Computed values

r2SCAN predicts that HfPt2 [I4/mmm] has a net spin moment of 0.00 μ_B/atom.